Calculated properties

LDA gives PdNiSi2 in Pmn21 (+2% uniaxial strain along [001]) a unit-cell edge length a of 3.332 Å, a lattice constant b of 5.337 Å, a unit-cell edge length c of 5.900 Å, a calculated density of 7.006 g/cm3, an average nearest-neighbor distance of 2.325 Å and a shortest center-to-vertex distance in the Si coordination polyhedron of 2.321 Å.
GGA-PBEsol predicts that tetragonal O3PbTi in P4mm has a unit-cell edge length a of 3.875 Å, a unit-cell edge length c of 4.190 Å, a calculated density of 7.998 g/cm3, an average nearest-neighbor distance of 1.999 Å, a shortest center-to-vertex distance in the O coordination polyhedron of 1.776 Å and a maximum first-shell bond length around oxygen of 1.968 Å. In experiments on it, a = 3.904, c = 4.152 Å (tetragonal perovskite, 300 K) and the density is 7.9 g/cm³ (single crystal).
GGA-PBEsol gives HfTiVN3 in I4mm a unit-cell edge length a of 3.032 Å, a unit-cell edge length c of 12.92 Å, a calculated density of 8.930 g/cm3, an average nearest-neighbor distance of 2.053 Å, a shortest center-to-vertex distance in the Ti coordination polyhedron of 1.992 Å and a maximum first-shell bond length around titanium of 2.295 Å.
GGA-PBE predicts that C2MnW2 in P4/mbm has a unit-cell edge length a of 5.945 Å and a unit-cell edge length c of 2.933 Å.